First-principles data

At the r²SCAN+rVV10 level, a (11-26)-oriented Pb2SeS surface (space group No. 166) shows a surface energy of 0.47 J m-2.
According to an optimally tuned hybrid with spin-orbit coupling, perovskite LaYO3 has a calculated VBM–CBM gap of 7.01 eV.
At the the study of a defect (r²SCAN, against HSE06's band edges) level, the point defect Fe_Ge in Be2GeSiN4 (space group No. 82) shows a ΔH_f of the defect at E_F = E_VBM + E_g/2 in its most favorable growth limit of 2.10 eV.
According to r2SCAN, a (10-13)-oriented BaGa12O19 surface (space group No. 186) (remark: may be polar) has a surface energy of 1.82 J m-2.
According to rev-vdW-DF2, SrAcRh (space group No. 166) has a ΔE_f of -0.41 eV per atom.
According to r2SCAN, OsSi2 (space group Cmce) has an E_b (hydrogenic acceptor) of 8.2 meV, an effective Bohr radius of a hydrogenic acceptor of 28.9 angstrom and an ε_static (point-charge screening) of 30.2.
At the r²SCAN+rVV10 level, Gd2SnI2 (space group No. 164) shows a net magnetization of 0.00 μ_B/atom.
According to r²SCAN+rVV10, kalicinite (KHCO3) has an elastic shear modulus of 12 GPa and a Young's modulus (Y) of 31 GPa.
According to r2SCAN, a dilute S dopant in Sc2Hf3N4 (space group No. 164) has a heat of solution of sulfur on the nitrogen sublattice of -2.13 eV, an E_sol(S_N) at the solubility limit of 1.44 eV and a misfit volume of substitutional sulfur on the nitrogen sublattice of 10.1 Å^3.
According to PBEsol, Zr5Sb3S (space group No. 193) has an elastic shear modulus of 66 GPa and a Young's modulus (Y) of 169 GPa.
According to r2SCAN, TmCuAgIn (space group F-43m) has a compression modulus of 95 GPa.
According to r2SCAN, Ni5Ge3 (space group No. 15) (remark: another defect is cheaper) has a lowest E_f (antisite pair) of 2.14 eV.